We ran LAK on Ti2SiGe in Pmmm (+4.5% shear strain between [001] and [100]) and found that its calculated Eg is 0.00 eV.
We ran DFT-LDA on In₂PdAu₃Sn₃ intermetallic in No. 156 and found that its calculated Eg is 0.00 eV.